DFT results

NaHgAs (Fddd, #70); r²SCAN+rVV10; formation energy -0.32 eV/atom
C₁₆H₁₅NO₃ (P1̄, #2); r²SCAN+rVV10; formation energy -0.12 eV/atom
C₉H₈AgN₅O₃S₂ (P2₁, #4); r²SCAN+rVV10; shear modulus 5.5 GPa; Young's modulus 14.9 GPa; Poisson ratio 0.35; density 2.25 g/cm³; hydrostatic bulk modulus 15.9 GPa; universal anisotropy index 0.94
Cs₆AlS₄ (P6₃mc, #186); r²SCAN+rVV10; mean Bader charge (Cs) 0.70 e; mean Bader charge (Al) 2.31 e; mean Bader charge (S) -1.56 e
ordered CuAlTe₀.₅Se₁.₅ (C2, #5); DFT-r2SCAN; field gradient Vzz (Cu) 0.84 ×10²¹ V/m²; field gradient's asymmetry (Cu) 0.22; quadrupole coupling size (Cu) 4.47 MHz; highest NQR line (Cu) 2.25 MHz; field gradient Vzz (Al) 0.158 ×10²¹ V/m²; field gradient's asymmetry (Al) 0.91
Na3PSe3S (R3c); DFT-r2SCAN; mean Bader basin volume (Na) 10.2 Å³; mean Bader basin volume (P) 13.5 Å³; mean Bader basin volume (Se) 37.7 Å³; mean Bader basin volume (S) 33.1 Å³
TlPdTc₂O₈ (P1̄, #2); DFT-r2SCAN; nearest neighbours (Tc–O) 1.71 Å; nearest neighbours (Pd–O) 2.05 Å; nearest neighbours (Tl–O) 2.86 Å
Ga₄GeSb₂Se (I4̄2m, #121); r²SCAN+rVV10; mean Bader basin volume (Ga) 19.5 Å³; mean Bader basin volume (Ge) 26.7 Å³; mean Bader basin volume (Sb) 35.4 Å³; mean Bader basin volume (Se) 32.0 Å³
Pr₂MoC₂ (P4₂/mnm, #136); DFT-r2SCAN; mean interband ε2 from 800 to 2500 nm 33
ZnSc₂S₄ (Fd3̄m, #227); DFT-r2SCAN; distance to the next valence band 0.00 eV
Cu₃ZrS₄ (Amm2, #38); DFT-r2SCAN; density 4.72 g/cm³
CsNiScS₃ (P2₁/m, #11); r²SCAN+rVV10; largest spin moment within a sphere 1.10 μB
SrCe₃Ti₄O₁₂ (Pm, #6); DFT-HSE06; calculated band gap 0.47 eV
Ag₄Au₃Zn₄ (Imm2, #44); DFT-r2SCAN; interband ε2 (0.5 eV) 99; interband ε2 (0.75 eV) 51; interband ε2 (1 eV) 21; interband ε2 (1.25 eV) 16; interband ε2 (1.5 eV) 16; interband ε2 (2 eV) 12
UNiB₄ (I4/mmm, #139); DFT-r2SCAN; calculated band gap 0.00 eV
La₈As₃SeS₄ (R3̄m, #166); r²SCAN+rVV10; unscreened plasma energy of free electrons 3.80 eV; least unscreened plasma energy over polarisations 3.67 eV; lowest plasmon 1.66 eV; width of clear window above plasmon 0.17 eV; sunlight absorbed by an opaque piece 53 %; daylight through a 10 nm film 72 %